First-principles data

Task: estimate the r²SCAN+U result for the (110) surface plane of monoclinic FO4PW [C2/c, no. 15] (top layer a half layer of W, then F).
Answer: surface formation energy 0.88 J m⁻²

Task: estimate the r2SCAN meta-GGA result for an isolated Ru impurity in tetragonal IrO2 [P42/mnm, no. 136] (remark: it replaces Ir; with a chemical potential of -0.65 eV for the replaced atom).
Answer: E_sol relative to the pure solute element -1.47 eV

Q: What does r²SCAN+rVV10 with HSE06 band edges give for an oxygen vacancy (VO) in monoclinic Li2HPO3·H2O [P21/c, no. 14] (on the 4e position, fractional coordinates 0.11, 0.51, 0.9) (remark: further charges may be stable)?
A: The zero-phonon line (ZPL) for electron capture at q = +2 is 5.18 eV, the lattice relaxation energy for electron capture by the +2 charge state is 3.70 eV, the luminescence peak if a centre of charge +2 captures an electron radiatively is 1.48 eV and the free-to-bound emission linewidth at room temperature (electron capture in charge state +2) is 1.09 eV.

Q: What does r²SCAN+rVV10 with HSE06 band edges give for monoclinic CdPSb [C2, no. 5]?
A: The p-type doping limit above the VBM is 0.04 eV and the n-type doping limit (E_CBM − EF) is -0.37 eV.

Q: What does r2SCAN meta-GGA give for the (100) surface of Ga8BiAs7 [F-43m] (ending in half a plane of Ga over BiAs3, 4 Ga and 4 As, from the bulk band edges)?
A: The VBM depth below vacuum is 4.17 eV.

Task: estimate the r²SCAN+rVV10 result for rhombohedral Ca3Cl8Hg [R-3m, no. 166].
Answer: cell volume per atom 26.9 Å^3/atom

Q: What does r2SCAN meta-GGA give for the (011) surface plane of orthorhombic FeMnSc [Imma, no. 74] (top layer a half layer of Fe, then Sc)?
A: The surface formation energy is 1.91 J m⁻².

Q: What does HSE06 hybrid DFT give for Cl on O's site in tetragonal PbTiO3 [P4mm] (site 1b at 0.5 0.5 0.84) (remark: further charges may be stable)?
A: The ZPL (h⁺ capture at q = 0) is 2.32 eV, the Franck-Condon shift dFC for capture of a hole by a center of charge 0 is 0.87 eV, the average phonon energy for hole capture in charge state 0 is 84 meV, the lower bound to the Huang-Rhys S factor for hole capture at a centre in charge state 0 is 10.4, the classical barrier height Eb for nonradiative h⁺ capture at q = 0 is 0.60 eV and the peak photon energy emitted if hole capture by the 0 charge state is radiative is 1.45 eV.

Task: estimate the r2SCAN meta-GGA result for the (110) surface plane of tetragonal Nb5P4Pd4 [I4/m, no. 87] (top layer Pd, then NbP).
Answer: surface formation energy 1.59 J m⁻²

Task: estimate the r²SCAN+rVV10 result for monoclinic RuTe2 [C2/m, no. 12].
Answer: electron affinity EEA of the free-standing monolayer 4.16 eV, monolayer thickness excluding van der Waals radii 3.61 Å, interlayer spacing in the crystal 6.37 Å and nearest atom-pair distance across the interlayer gap 3.70 Å

Task: estimate the HSE06 hybrid DFT result for La vacancy in LaYZn2As2O2 [P4mm] (remark: further charges may be stable).
Answer: charge-state transition level (1+/3-) referenced to the VBM 0.24 eV and charge-state transition level (1+/3-) under the CBM 1.34 eV

Q: What does r2SCAN meta-GGA give for the (0001) surface plane of hexagonal Pb3SZr5 [P63/mcm, no. 193] (top layer Zr (out of Zr2S), then Zr3Pb3)?
A: The workfunction is 3.29 eV.

Q: What does r²SCAN+rVV10 give for the (101) surface plane of tetragonal As2Eu4O [I4/mmm, no. 139] (top layer EuO, then Eu and, on the other side, top layer Eu, then As)?
A: The surface energy averaged over both terminations is 0.84 J m⁻² and the half the trace of the mean surface stress tensor (tensile positive) is 0.7 N/m.

Task: estimate the r2SCAN meta-GGA result for the (010) surface plane of perovskite LaO3Pd (top layer O, then Pd).
Answer: workfunction 5.84 eV

Task: estimate the r²SCAN with HSE06 band edges result for a bromine-for-sulfur substitution (BrS) in monoclinic BaPd2S4 [P21/m, no. 11] (on the 2e position, fractional coordinates 0.8, 0.25, 0.51).
Answer: charge-state transition level (1+/0) referenced to the VBM 0.86 eV, charge-state transition level (1+/0) under the CBM 0.92 eV, charge-state transition level (0/1-) referenced to the VBM 1.37 eV and charge-state transition level (0/1-) under the CBM 0.41 eV

Q: What does r2SCAN meta-GGA give for the (001) surface of MgCdZn2O4 [I-42m] (ending in half a plane of Zn over 2 O, from the bulk band edges)?
A: The VBM depth below vacuum is 5.77 eV.

Task: estimate the r2SCAN meta-GGA result for the (0001) surface plane of hexagonal Al3Ge2NiY3 [P-62m, no. 189] (top layer Al3Ge2, then Y3Ni).
Answer: workfunction 4.91 eV

Q: What does r²SCAN with HSE06 band edges give for interstitial calcium (Ca_i) in alpha-AlCaF5 (remark: further charges may be stable)?
A: The charge-state transition level (2+/1+) referenced to the VBM is 7.84 eV, the charge-state transition level (2+/1+) under the CBM is 1.79 eV, the charge-state transition level (1+/0) referenced to the VBM is 8.94 eV and the charge-state transition level (1+/0) under the CBM is 0.70 eV.

Q: What does HSE06 hybrid DFT give for a zinc vacancy (VZn) in orthorhombic Cd2SeTe2Zn [Cmc21, no. 36] (remark: further charges may be stable)?
A: The charge-state transition level (0/2-) referenced to the VBM is 0.68 eV and the charge-state transition level (0/2-) under the CBM is 1.07 eV.

Task: estimate the r2SCAN meta-GGA result for the (110) surface plane of cubic AlN [F-43m, no. 216] (top layer AlN, then AlN, from the bulk band edges).
Answer: VBM depth below vacuum 6.37 eV
When AlN (P63mc) is measured, the ionisation energy is 9.5 eV (air-exposed epitaxial film, unchanged after sputter and anneal, synchrotron ARUPS).

Task: estimate the r2SCAN meta-GGA result for the (110) surface of L12 TiAl3 [Pm-3m] (ending in 2 Al over TiAl).
Answer: workfunction 4.11 eV

Q: What does r²SCAN+U give for the (010) surface of La5Mo2O12 [P1] (ending in 2 La over 4 O, from the bulk band edges)?
A: The E_vac − E_CBM is 1.05 eV.

Task: estimate the r²SCAN with HSE06 band edges result for a dysprosium-for-scandium substitution (DySc) in cubic C3Sc4 [I-43d, no. 220] (in the growth regime where the defect forms most readily).
Answer: defect formation energy at the valence band maximum (q = 0) 0.42 eV

Task: estimate the HSE06 hybrid DFT result for a gallium–yttrium defect pair (GaHf–YHf) in monoclinic ordered Hf0.5Zr0.5O2 [Pc, no. 7] (ordered alloy phase).
Answer: total magnetization for charge state q = -1 1 μB and total magnetization for charge state q = -2 0 μB